Computed values

At the r2SCAN+rVV10 level, the reaction O-SiMe3* + ZnEt2 → O-ZnEt* + SiMe3Et (inhibitor's displacement; following O-H* + SiMe3(NMe2) → O-SiMe3* + HNMe2; the grafted Si is bonded to one O of the surface) on hydroxylated (101) surface of α-cristobalite SiO2, 4.9 OH nm⁻², all single silanols (surface cell area 1.63 nm²) shows a Bader atomic charge Q(O) of the reacting atom in the transition-state structure of -1.63 e, a Bader atomic charge Q(Si) of the reacting atom in the transition-state structure of 2.86 e, a Bader atomic charge Q(Zn) of the reacting atom in the transition-state structure of 0.99 e and a Bader atomic charge Q(C) of the reacting atom in the transition-state structure of -0.50 e.